At the PBEsol level, PdIn4 [Ccce] shows a density of states N(E) averaged over approximately EF ± 0.4 eV of 0.490 states/eV per atom. According to PBEsol, the (001) surface of PtSn4 [Ccce] (12.8 Å film) has an average nearest-neighbor distance of 2.696 angstrom, a slab thickness between the outermost nuclei of 11.65 angstrom and a minimum interatomic distance of 2.629 angstrom. At the PBEsol level, a NbSiC2(10-10) slab [No. 186] (t_film = 13.8 Å) shows a calculated VBM–CBM gap of 0.00 eV. At the HSE06 level, a nanosheet of Zn2PBr [No. 160] (N = 3 layers) (remark: doubtful: the run may have ended in a false, metastable or unconverged electronic or spin state) shows a calculated VBM–CBM gap of 0.78 eV.